Computed values

compound  space group  theory  result
tetragonal Na2LiPO4  I-4, tetragonal  r2SCAN, of the electrons alone, at long wavelengths  optical anisotropy Δn 0.009; refr. index 1.529
orthorhombic BiThO3(IO3)  Pca21, orthorhombic  r2SCAN+D4  net spin moment 0.0 μB per atom
rhombohedral Tl3Sb  R-3c, rhombohedral  linear response in PBEsol  electron-phonon coupling strength 0.95
tetragonal CaRu2Al2B  P4/mmm, tetragonal  phonons alone in r2SCAN, at 300 K  electron λ_mfp (300 K, r2SCAN) 8.8 nm